Simulation summary

NF3 (space group P63) / r²SCAN+rVV10 / magnetic moment per atom: 0.0 μB/atom
Ag5Te4 (space group Pmm2) / r2SCAN / spin polarization of the current (negative for minority spin): 0.00 % / minimum plasma energy ħω_p over all directions: 2.71 eV / maximum plasma frequency over all directions: 3.93 eV / electron mean free path–resistivity product λρ_0: 20.4 10⁻¹⁶ Ω m² / resistivity–mean free path product along the most favorable axis: 16.5 10⁻¹⁶ Ω m² / ρ × λ (worst-case axis): 31.9 10⁻¹⁶ Ω m²
Ti2ReSi (space group Ama2), (1 3 1) face / PBEsol / specific surface energy: 2.5 J m-2
CaTc2Ge2 (space group C2/m) / r2SCAN / enthalpy of formation: -0.3 eV per atom
Bi2Zn3O6 (space group I-4), temperature: 300 / Boltzmann equation in PET-MAD, on a structure that the potential relaxed and DFT didn't / MLIP-BTE average phonon linewidth normalized by frequency at 300 K: 8.12 %
Hf3Zr4SiO16 (space group P-42m) / HSE06 / enthalpy of formation: -3.5 eV per atom
Mg2Sc3AlS8 (space group R-3m), (02-21) surface / r2SCAN / specific surface energy: 0.7 J m-2
BAsO3 (space group P213) / r2SCAN / bulk modulus: 7 GPa